Formula	System	Method	Remark	Result
perovskite BaTiO3 with 1 Al for Ti and 1 interstitial H in 8 formula units	lowest arrangement found, stress-free, space group P1	r2SCAN+rVV10	not checked against measurements	mean bond distance around Ba 2.824 Å; minimum Ba bond distance d_min 2.708 Å; effective co-ordination number of barium 11.8; maximum displacement of barium atoms from their ideal sites 0.15 Å; mean bond distance around Ti 1.955 Å; minimum Ti bond distance d_min 1.833 Å
monoclinic (P21/c) ZrO2 with Ba on 6.25% of the cation sites and W on 6.25% of the cation sites	stress-free, one quasi-random Zr28Ba2W2O64 cell	r2SCAN+rVV10	-	mean bond length around Ba 2.509 Å
perovskite BaZrO3 with 1 N and 1 F both substituting for O per 8 formula units	lowest arrangement found, stress-free, space group Pmm2	r2SCAN+rVV10	not checked against measurements; its symmetry isn't settled	mean bond distance around Ba 2.963 Å; minimum Ba bond distance d_min 2.844 Å; effective co-ordination number of barium 11.8; maximum displacement of barium atoms from their ideal sites 0.04 Å; mean bond distance around Zr 2.100 Å; minimum Zr bond distance d_min 1.982 Å